Simulation summary

crystal	symmetry	system	functional	remark	result
ZnInGaO4	R3m	vacancy on the O sublattice, ordered model, O site with 1 Zn and 3 In neighbors, q = +2, without phonon-carrier scattering, isotropic average	PBEsol (partly with r²SCAN force constants) + T-matrix and Boltzmann transport	the same calculation in r2SCAN missed its lab check on dopants that give free carriers; the defect's scattering is probably a little low; the real, disordered material conducts heat much less well; a lower structure may have been missed; this charge state may not be the stable one	defect concentration for a 50% reduction in lattice thermal conductivity at 300 K 9.1e+20 per cm³
4H-SiC	-	Ir on the C site (Ir_C), 4H structure, iridium relaxes away from the quasi-cubic carbon site, net charge -1, ignoring scattering by free carriers, mean over all directions	PBEsol (partly with r²SCAN force constants) + T-matrix and Boltzmann transport	the same calculation in r2SCAN missed its lab check on dopants that give free carriers; the defect's scattering is probably a little low; from a small supercell, whose images affect the defect strongly	defect concentration for a 10% reduction in lattice thermal conductivity at 300 K 7.7e+17 per cm³; defect concentration for a 50% reduction in lattice thermal conductivity at 300 K 2e+19 per cm³